Within r2SCAN, Hg4MgS4Se in R3m is found to have a volume per atom of 26.0 A^3/atom.

Within PBEsol+DMFT, D019 Fe3Sn (biaxially strained by +2.4% in the (0001) plane) is found to have a maximum long-time d-shell magnetic moment in the paramagnetic phase of 1.973 μ_B and a largest unscreened (instantaneous) d-shell local moment of 2.430 μ_B.

KNa2Au3SbP in R3m (biaxially strained by -0.8% in the (0001) plane) was studied in PET-OMat-S (machine-learned potential), where its E_strain equals 0.477 meV per atom and its direction-averaged in-plane stress σip (positive for tension) equals -0.361 GPa.

Within PET-OMAD-S+D3(BJ) (machine-learned potential), Ag2HfCl6 in P-31m is found to have an E_f of -1.26 eV atom⁻¹.

Within PET-OMat-S (machine-learned potential), Na2YAgI5Br in P1 is found to have an E_f of -1.31 eV atom⁻¹.

Within r2SCAN+D3(BJ), GaAlWO6 in P-31c is found to have an E_f of -2.46 eV atom⁻¹.

Within r2SCAN, kesterite copper zinc tin sulfide (biaxially strained by +1.2% in the (001) plane) is found to have a lattice parameter a of 5.479 Å, a unit cell dimension c of 10.66 Å, a calculated density of 4.560 g/cm^3, an average nearest-neighbor distance ⟨dNN⟩ of 2.330 Å, a shortest center-to-vertex distance in the Sn coordination polyhedron of 2.444 Å and a d_max from Sn to its first coordination shell of 2.444 Å. Experiment gives unstrained Cu2ZnSnS4 (I-4) a = 5.419, c = 10.854 Å (powder, stoichiometric, cooled at 1 K/h). Experiment gives unstrained Cu2ZnSnS4 (kesterite, I-4) a density of 4.56 g/cm³.

Hf3CN2 in I4/mmm was studied in MS0, where its theoretical band gap Eg equals 0.00 eV.

Sr2HfZrO6 in I4/m was studied in r2SCAN+D3(BJ)-ATM, where its E_f equals -3.66 eV atom⁻¹.

Hf2Nb2CN3 in P-3m1 was studied in WC, where its volume per atom equals 11.2 A^3/atom.

Within Stillinger-Weber (force field), Cd2Zn2S3Se in Cmm2 (uniaxial [010] strain of +1.2%) is found to have an E_strain of 1.077 meV per atom and a tension-positive uniaxial stress of 1.252 GPa.

Na2PbS2 in P-3m1 was studied in PET-MAD-S 1.6 (machine-learned potential), where its volume per atom equals 24.4 A^3/atom.

Within r2SCAN, Mg3ZnO4 in Pmmm (-1.2% biaxial strain in the (001) plane) is found to have an E_strain of 3.505 meV per atom and a direction-averaged in-plane stress σip (positive for tension) of -4.816 GPa.

PdCu3 in P6_3/mmc was studied in HSEsol, where its theoretical band gap Eg equals 0.00 eV. Experiment gives PdCu3 (Fm-3m) a band gap of 0 eV (a metal, no gap).

Within PBEsol, BaMgPH in P6_3mc (biaxially strained by -3% in the (0001) plane, cell otherwise fixed) is found to have an E_strain of 16.86 meV per atom and a direction-averaged in-plane stress σip (positive for tension) of -4.201 GPa.

Within HSE06+D3(BJ), boron monoselenide in R-3m (biaxially strained by -2% in the (0001) plane) is found to have a theoretical smallest valence-to-conduction band gap at the same k-point of 4.171 eV.

TiTaGaC in P-3m1 (biaxially strained by -1.5% in the (0001) plane) was studied in r2SCAN, where its lowest zone-centre optic mode frequency (negative when imaginary) equals 78.70 cm-1.

MgZr6Al in P4/mmm was studied in HSE06, where its compression modulus equals 92 GPa.

Within r2SCAN, Ir2CuAl6 in P-3m1 is found to have a 300 K lattice-scattering resistivity in the basal plane of 13.14 μΩ cm, a phonon contribution to the c-axis resistivity at 300 K of 17.36 μΩ cm, a λ of 0.532 and an electron mean free path (EMFP) at 300 K of 8.356 nm.

CdEr3N in Pm-3m was studied in MACE-MPA-0 (machine-learned potential), where its compression modulus equals 89 GPa.

In5AlP6 in Pmm2 was studied in PET-OMAD-S (machine-learned potential) (remark: without LO-TO splitting), where its highest phonon wavenumber at q = 0 (without LO–TO splitting) equals 407 cm-1.

NOBrF4 in I4cm (pressure: 3 GPa) was studied in r2SCAN+D3(BJ) (remark: without LO-TO splitting), where its highest phonon wavenumber at q = 0 (without LO–TO splitting) equals 2307 cm-1.

Within PBEsol, Mo3Ir in Pm-3n (uniaxial [111] strain of -1%) (remark: without LO-TO splitting) is found to have a highest phonon wavenumber at q = 0 (without LO–TO splitting) of 288 cm-1.

Within PET-OMat-S (machine-learned potential), CdIn2SiN4 in I-42m is found to have an elastic stiffness coefficient c44 of 93.94 GPa, a Poisson's ratio νH in the Hill approximation of 0.296, an isotropic aggregate VP of 5.975 km/s, a polycrystalline transverse sound velocity of 3.216 km/s and a Debye temperature derived from elastic moduli of 443.0 K.